Calculated properties

r2SCAN meta-GGA predicts that Rb4PdZnSb2 (C2/m) has an enthalpy of formation of -0.5 eV atom⁻¹.
r2SCAN meta-GGA gives Zr3Co3Zn3H2 (P-62m) a magnetization M of 0.0 μB per atom.
r2SCAN meta-GGA gives Sr2HgGe (Fm-3m) a magnetization M of 0.0 μB per atom.
r2SCAN+U gives NiFe2TcO6 (R3) a calculated min. direct gap of 1.76 eV.
HSE06 hybrid DFT gives La2GeI2 (P-3m1) a calculated min. direct gap of 0.77 eV.
HSE06 hybrid DFT predicts that MgIn2SiP4 (I-42m) has a calculated min. direct gap of 2.44 eV.
r2SCAN meta-GGA predicts that Ba2LaIrO6 (R-3) has a magnetization M of 0.2 μB per atom.
r2SCAN meta-GGA gives Zr2Ti (P-62m) an atomic volume of 21 Å3/atom.
r2SCAN meta-GGA predicts that Au4Al (P4/mnc) has an enthalpy of formation of -0.1 eV atom⁻¹.
a learned potential predicts that CaLaH5 (R3m) has an energy above this crystal of the lowest-lying other polymorph found in a search (ML potential only, both structures optimized) of -20 meV atom⁻¹.
r2SCAN meta-GGA gives Na2Fe(SO4)F2 (C2/c) a D_calc of 3.24 g/cm3, an energy relative to competing phases of 58 meV atom⁻¹ and a cohesive energy of 4.36 eV atom⁻¹.
r2SCAN+U fit to orders, mean field predicts that rutile FeF2 (P4_2/mnm) (transition: Néel) has a Néel temperature in the mean-field approximation from a fit to the energies of magnetic configurations of 76 K.